DFT results

| Formula | Symmetry | System | Theory | Remark | Result |
|---|---|---|---|---|---|
| Pb2MnO4 (lead manganese oxide) | P42/mbc | - | r2SCAN | - | largest atomic moment 2.52 μB; magnetisation 0.00 T; lead of parallel spins over the best other order -5 meV per magnetic atom |
| AgMgBe2AlTe5 | C2 | - | r2SCAN | - | electronic permittivity by r2SCAN 6.81 |
| LaAgRu4O12 | C2/m | temperature: 300 | Boltzmann equation in the hybrid HSE06 | - | mean width of the phonons, as a share of their frequency, in HSE06 at 300 K 2.0 %; share of the lattice thermal conductivity that is tunnelling between modes in HSE06 at 300 K 11 % |
| In4Se3 (indium selenide) | Pnnm | - | r2SCAN+rVV10 | - | bulk modulus 34 GPa |
| Mg2Mo3O8 (magnesium molybdenum oxide) | P63mc | - | HSE06, of the electrons alone, at long wavelengths | - | birefringence 0.573; refractive index 2.259 |
| SnSiAs2 | P2/m | - | r2SCAN | without LO-TO splitting | highest zone-center phonon 426 cm-1 |
| Zn4SeS3 | P-43m | temperature: 300 | HSE06 | - | lattice thermal conductivity in its best direction at 300 K by the Boltzmann equation in HSE06 20.21 W/(m K); mean lattice thermal conductivity with one isotope of each element at 300 K by the Boltzmann equation in HSE06 21.37 W/(m K); share of the heat-carrying phonons' scattering that is by four-phonon collisions at 300 K by the Boltzmann equation in HSE06 13.1 %; free path beyond which half of the heat is carried at 300 K by the Boltzmann equation in HSE06 248.1 nm; lattice thermal conductivity along a at 300 K by the Boltzmann equation in HSE06 20.21 W/(m K); lattice thermal conductivity along b at 300 K by the Boltzmann equation in HSE06 20.21 W/(m K) |
| SrBe4ZrO7 | P63mc | - | HSE06 | - | calculated band gap 6.54 eV |
| Pb7Bi4Te11Se2 | P-3m1 | - | r2SCAN+rVV10 | - | shear modulus 22 GPa; Young's modulus 56 GPa |
| Ga4O3(AsO4)2 | P1 | - | r2SCAN+D4 | - | volume 14.0 Å³/atom |
| Zn4Se3S | P-43m | - | r2SCANh | - | magnetic moment 0.00 μB/atom |
| Fe-Rh compound Fe3Rh | Fm-3m | (331) surface | r2SCAN | - | surface energy 2.53 J/m2 |
| In2GeS | Pna21 | temperature: 300 | Boltzmann equation in PET-MAD, on a structure that the potential relaxed and DFT didn't | - | share of the lattice thermal conductivity that is tunnelling between modes at 300 K by the Boltzmann equation in a learned potential 2.57 %; share of the heat-carrying phonons' scattering that is by four-phonon collisions at 300 K by the Boltzmann equation in a learned potential 24.1 %; free path beyond which half of the heat is carried at 300 K by the Boltzmann equation in a learned potential 97.9 nm; lattice thermal conductivity along a at 300 K by the Boltzmann equation in a learned potential 4.55 W/(m K); lattice thermal conductivity along b at 300 K by the Boltzmann equation in a learned potential 5.14 W/(m K); lattice thermal conductivity along c at 300 K by the Boltzmann equation in a learned potential 5.43 W/(m K) |
| Ba4Ga6O12Te | I-43m | - | r2SCAN | - | formation energy -2.40 eV/atom |
| PrLuTeO6 | I4 | - | r2SCAN0 | without LO-TO splitting | highest zone-center phonon 791 cm-1 |
| AlBO3(10-12) surface | P6322 | - | r2SCAN | - | ionization potential 7.39 eV |